Within DFT-PBEsol, AuScSe₂ in P3m1 (remark: doubtful: the cell is unstable against strain in DFT) is found to have a C11 of 67.42 GPa, a C12 of 87.73 GPa, a C13 of 70.47 GPa, a C33 of 104.0 GPa and a C44 of 6.36 GPa.
Within MACE-MPA-0 (machine-learned potential), CrMoN₂ in P4/mmm is found to have a C11 of 242.8 GPa, a C12 of 264.0 GPa, a C13 of 72.26 GPa, a C33 of 439.9 GPa and a C44 of -9.89 GPa.
high-temperature cubic Ni₃Sn was studied in DFT-PBEsol (remark: doubtful: the cell is unstable against strain in DFT), where its C11 equals 175.7 GPa, its C12 equals 192.7 GPa and its C44 equals 112.7 GPa.
Within PET-OMat-S (machine-learned potential), AlIrLi₂ in I4/mmm is found to have a C11 of 99.27 GPa, a C12 of 144.4 GPa, a C13 of 50.31 GPa, a C33 of 91.31 GPa and a C44 of 35.10 GPa.